Simulation summary

[PET-OMat-S (machine-learned potential)] ScIn2GaN4 in Cmmm, +2.25% uniaxial strain along [001]: energy relative to the unstrained cell = 3.283 meV/atom, uniaxial stress, positive in tension = 3.804 GPa
[EAM (force field)] Mo4Ag in Fmmm, -1.5% uniaxial strain along [010]: energy relative to the unstrained cell = 2.928 meV/atom, uniaxial stress, positive in tension = -3.873 GPa
[PET-OMat-S (machine-learned potential)] Lu6ZnInC2 in P4/mmm, +1.5% shear strain between [001] and [110]: energy relative to the unstrained cell = 0.872 meV/atom, shear stress = 0.879 GPa
[SevenNet-0+D3(BJ) (machine-learned potential)] GaAl2B3N6 in Cm, +3% uniaxial strain along [100]: energy relative to the unstrained cell = 7.618 meV/atom, uniaxial stress, positive in tension = 9.324 GPa
[PET-OMAD-S (machine-learned potential)] SnSi2Ge3 in P3m1, +3% biaxial strain in the (0001) plane, other dimensions held: energy relative to the unstrained cell = 18.88 meV/atom, mean in-plane stress, positive in tension = 4.033 GPa
[PET-OMAD-S (machine-learned potential)] BST 50/50 (BaSrTi2O6) in Pm, -1.6% biaxial strain in the (100) plane: energy relative to the unstrained cell = 4.344 meV/atom, mean in-plane stress, positive in tension = -3.787 GPa
[PET-OMat-S (machine-learned potential)] Fe2Mo in P6_3/mmc, +2% biaxial strain in the (10-10) plane: energy relative to the unstrained cell = 9.815 meV/atom, mean in-plane stress, positive in tension = 6.409 GPa
[SevenNet-0 (machine-learned potential)] CdMn3Te4 in R3m, +2.4% biaxial strain in the (0001) plane, other dimensions held: energy relative to the unstrained cell = 9.292 meV/atom, mean in-plane stress, positive in tension = 1.818 GPa
[PBE+D3(BJ)] WSTe in P-6m2, +3.6% uniaxial strain along [11-20]: energy relative to the unstrained cell = 13.39 meV/atom, uniaxial stress, positive in tension = 5.726 GPa
[CHGNet 0.3.0+D3(BJ) (machine-learned potential)] SnSi7C8 in Cm, +3% shear strain between [001] and [010]: energy relative to the unstrained cell = 1.405 meV/atom, shear stress = 1.440 GPa
[AM05] PbSi3C4 in P3m1, +0.75% uniaxial strain along [11-20]: energy relative to the unstrained cell = 0.735 meV/atom, uniaxial stress, positive in tension = 2.527 GPa
[PET-MAD-S 1.6 (machine-learned potential)] Ti3Nb3Al2C4 in P3m1, +1% uniaxial strain along [11-20]: energy relative to the unstrained cell = 1.200 meV/atom, uniaxial stress, positive in tension = 2.970 GPa
[rev-vdW-DF2] Pb4Sb2S5Te2 in R-3m, -1.6% uniaxial strain along [1-100]: energy relative to the unstrained cell = 1.384 meV/atom, uniaxial stress, positive in tension = -0.977 GPa
[DFT-PBEsol] Cu6Ir3Pt in P-6m2, -1.2% biaxial strain in the (0001) plane (remark: doubtful): energy relative to the unstrained cell = 5.811 meV/atom
[SCAN] tetragonal lead titanium oxide, +1.5% biaxial strain in the (001) plane: energy relative to the unstrained cell = 5.174 meV/atom, mean in-plane stress, positive in tension = 3.833 GPa
[DFT-PBE] Mo6PbSe4S4 in P-1, -0.5% biaxial strain in the (001) plane: energy relative to the unstrained cell = 0.510 meV/atom, mean in-plane stress, positive in tension = -0.498 GPa
[DFT (LDA)] ordered Sn0.3Ge0.3Si0.4 in Imm2, +0.75% uniaxial strain along [010]: energy relative to the unstrained cell = 0.472 meV/atom, uniaxial stress, positive in tension = 0.796 GPa
[DFT-PBE] ordered Mg0.75Zn0.25O in R3m, -1% biaxial strain in the (0001) plane: energy relative to the unstrained cell = 2.479 meV/atom, mean in-plane stress, positive in tension = -3.768 GPa
[DFT-PBEsol] ordered SnS0.75Se0.25, atomically thin sheet, +0.75% biaxial strain in its plane: energy relative to the unstrained cell = 0.770 meV/atom, mean in-plane stress, positive in tension = 0.806 N/m
[LAK] PbSiGe2 in Pmm2, +1.5% uniaxial strain along [100]: energy relative to the unstrained cell = 1.696 meV/atom, uniaxial stress, positive in tension = 1.337 GPa
[DFT-PBEsol] monoclinic caustic soda in P2_1/m, +1.5% uniaxial strain along [010]: energy relative to the unstrained cell = 0.552 meV/atom, uniaxial stress, positive in tension = 1.178 GPa
[SevenNet-0+D3(BJ) (machine-learned potential)] ScIn2AlO6 in Cm, -1% biaxial strain in the (010) plane: energy relative to the unstrained cell = 2.006 meV/atom, mean in-plane stress, positive in tension = -2.709 GPa
[rigid-ion Morse (force field)] Sr3ZrTi2O9 in P4/mmm, +3% biaxial strain in the (001) plane, other dimensions held: energy relative to the unstrained cell = 26.54 meV/atom, mean in-plane stress, positive in tension = 10.04 GPa
[GFN1-xTB (tight binding)] Al4P3As in R3m, +6.75% shear strain between [1-100] and [0001]: energy relative to the unstrained cell = 9.887 meV/atom, shear stress = 2.233 GPa
[DFT-PBEsol] mercuric telluride (HgTe) in P3_221, -0.75% uniaxial strain along [1-100]: energy relative to the unstrained cell = 0.191 meV/atom, uniaxial stress, positive in tension = -0.270 GPa
[PET-OMAD-S (machine-learned potential)] BIBO (BiBO), -0.8% uniaxial strain along [001]: energy relative to the unstrained cell = 0.271 meV/atom, uniaxial stress, positive in tension = -0.917 GPa
[MACE-MPA-0 (machine-learned potential)] ordered W0.5Mo0.5O3 in P4cc, -1.6% biaxial strain in the (001) plane: energy relative to the unstrained cell = 3.651 meV/atom, mean in-plane stress, positive in tension = -2.619 GPa
[MACE-MPA-0+D3(BJ) (machine-learned potential)] 1T-tin(IV) selenide, -2.25% uniaxial strain along [0001]: energy relative to the unstrained cell = 0.891 meV/atom, uniaxial stress, positive in tension = -0.488 GPa
[PET-MAD-S 1.6+D3(BJ) (machine-learned potential)] CuAu-ordered Ga0.5Al0.5N, +1.5% uniaxial strain along [001]: energy relative to the unstrained cell = 1.602 meV/atom, uniaxial stress, positive in tension = 3.080 GPa
[PET-OMat-S (machine-learned potential)] ordered Hf0.5Zr0.5O2 in Pc, +2% biaxial strain in the (010) plane, other dimensions held: energy relative to the unstrained cell = 14.05 meV/atom, mean in-plane stress, positive in tension = 9.532 GPa
[GFN1-xTB (tight binding)] ordered Hf0.25Ti0.75N in C2/m, +4.5% biaxial strain in the (001) plane, other dimensions held: energy relative to the unstrained cell = 54.55 meV/atom, mean in-plane stress, positive in tension = 17.63 GPa
[SevenNet-l3i5 (machine-learned potential)] ordered Hf0.4Zr0.6O2 in I4/mmm, +0.75% biaxial strain in the (001) plane: energy relative to the unstrained cell = 2.201 meV/atom, mean in-plane stress, positive in tension = 4.222 GPa